{"formula": "In2Mg3", "sg": "P-3m1", "xc": "PET-MAD-S 1.6 (machine-learned potential)", "min. optical phonon freq. at Γ (imag. as negative) [1/cm]": 53.73}
{"formula": "NiYO3", "sg": "R-3c", "xc": "r²SCAN", "calculated band gap [eV]": 0.0}
{"formula": "Cd2ZnS2Te", "sg": "P3m1", "xc": "PET-OMat-S (machine-learned potential)", "modulus of rigidity (Hill average) [GPa]": 17.04, "modulus of elasticity (Hill average) [GPa]": 45.55, "single-crystal elastic constant C11 [GPa]": 67.78, "single-crystal elastic constant C12 [GPa]": 32.16, "single-crystal elastic constant C13 [GPa]": 32.61, "single-crystal elastic constant C33 [GPa]": 90.98}
{"formula": "Cd4Hg2Se2Te3S", "sg": "C2", "xc": "HSE", "volume [Å3/atom]": 32}
{"formula": "InCdPS", "sg": "R3m", "case": "-2.4% [0001] uniaxial strain", "xc": "TASK", "calculated band gap [eV]": 2.1}
{"formula": "MgSrSe2", "sg": "R3m", "case": "same cell size and shape as CaMgSe2", "xc": "HSE12s", "calculated minimum vertical band gap [eV]": 3.388}
{"formula": "TiHf2Te6", "sg": "P-3m1", "xc": "HSE06+D3(BJ)", "remark": "without LO-TO splitting", "highest Γ-point phonon frequency [1/cm]": 289}
{"formula": "Ba3P2O2Te6", "sg": "P-3m1", "xc": "GGA-PBEsol", "min. optical phonon freq. at Γ (imag. as negative) [1/cm]": -63.34}
{"formula": "LiScCaS3", "sg": "C2/m", "xc": "GGA-PBEsol", "min. optical phonon freq. at Γ (imag. as negative) [1/cm]": 100.7, "ε∞ (isotropic average)": 6.847, "direction-averaged n(0)": 2.617}
{"formula": "Al3CoTi2", "sg": "R-3m", "xc": "HSE", "min. optical phonon freq. at Γ (imag. as negative) [1/cm]": 113.6}
{"formula": "SrAgZn", "sg": "Imm2", "xc": "HSEsol", "electronic density of states near the Fermi level (within about 0.2 eV) [states/eV per atom]": 0.484}
{"formula": "Si3GeSn2", "sg": "I-4m2", "case": "(001) in-plane biaxial strain of +3%, no out-of-plane cell relaxation", "xc": "r2SCAN+SOC", "calculated minimum vertical band gap [eV]": 0.161}